We ran r2SCAN on a substitutional Br impurity at the Te site in Cu1 In1 S1 Te1 (space group Cc, no. 9) (1 out of 8) and found that its calculated largest energy gap near the Fermi level is 0.269 eV and its calculated gap between the highest occupied and lowest unoccupied levels is 0.000 eV. When a neutral K vacancy in TlSe-type KInS2 (space group I4/mcm) (32-atom cell, from the pure elements) is calculated with PBEsol, the E_f is 3.34 eV.